r2SCAN gives ThAuGe (space group P3m1, no. 156) a density of 12.07 g/cm³, an energy above competing phases of -91 meV/atom, a cohesive energy of 5.24 eV/atom and a states at Fermi level of 0.59 per eV per atom.